hydroxylated wurtzite ZnO(0001), with 5.6 bridging OH per nm², C atom (in C6H15InN; bonded to 2 H and 2 C) of the adsorbed product of the step O-H* + InMe2(dmp) → O-InMe(dmp)* + CH4 (dmp = 3-dimethylaminopropyl), coverage 0.92 per nm² by HSE06 ΔSCF on r2SCAN+rVV10 geometries (remark: not checked against measurements; the slab has an unscreened polarization field; the product may have lower forms) → core-level C 1s binding-energy shift (relative to C bonded to 2 H and 2 C in gaseous InMe2(dmp)) -1.99 eV
Ru(0001), with a full layer of H in fcc hollows, C atom (in a molecule with no bond to the surface; bonded to 3 H and C; one of 2 alike) of intact adsorbed SiMe3(NEt2), coverage 0.99 per nm² by PBEsol ΔSCF on r2SCAN+rVV10 geometries (remark: not checked against measurements; at best metastable, as a reacted form is lower) → core-level C 1s binding-energy shift (relative to C bonded to 3 H and C in gaseous SiMe3(NEt2), after adding the adsorbate-free surface's work function) -1.07 eV
bare Cu(111) surface, C atom (bonded to 3 H and N) of intact adsorbed HNEtMe, surface concentration Γ = 1.14 nm⁻² by PBEsol ΔSCF on r2SCAN+rVV10 geometries (remark: not checked against measurements) → core-level C 1s binding-energy shift (relative to C bonded to 3 H and N in gaseous HNEtMe, after adding the adsorbate-free surface's work function) -0.70 eV
bare Pt(111) surface, C atom (in C3NiO3; bonded to O and Ni, and to Pt of the surface; one of 2 alike) of the adsorbed product of the step Ni(CO)4 → Ni(CO)3* + CO*, surface concentration Γ = 0.94 nm⁻² by r2SCAN ΔSCF on r2SCAN+rVV10 geometries (remark: not checked against measurements; the program warned about the relaxation's electronic state; the product may have lower forms) → core-level C 1s binding-energy shift (relative to C bonded to O and Ni in gaseous Ni(CO)4, after adding the adsorbate-free surface's work function) -2.30 eV, initial-state part of the C 1s shift (relative to C bonded to O and Ni in gaseous Ni(CO)4, after adding the adsorbate-free surface's work function) 0.88 eV, final-state (screening) part of the C 1s shift (relative to C bonded to O and Ni in gaseous Ni(CO)4, after adding the adsorbate-free surface's work function) -3.18 eV